First-principles data

We ran HSE06 on r²SCAN geometries on a Ga atom (bonded to 4 O at 1.79 to 1.89 Å) (the higher in coupling of 2 such) in Ga₂O₃ in the amorphous state (quenched structure 6, no defects) (remark: such values missed their lab check; a learned potential made the glass) and found that its quadrupole coupling C_Q of ⁷¹Ga is 12.3 MHz.
We ran LAK on r²SCAN geometries on a Ga atom (bonded to 5 O; 2.87 Å from the defect) at interstitial H (charge +1; as a hydroxyl; nearest metals Ga at 2.4 Å, In at 2.6 Å, Ga at 2.7 Å, Ga at 2.9 Å and Ga at 3.0 Å) in In-Ga-O in the amorphous phase (In:Ga at. ratio 1:5) (remark: such values missed their lab check; a learned potential made the glass) and found that its quadrupole coupling C_Q of ⁷¹Ga is 16.9 MHz.